Formula & Symmetry & System & Functional & Calculated energy gap [eV] \\
\hline
Zn2Pb3STe4 & R3m & 6 GPa & HSE06 & 0.00 \\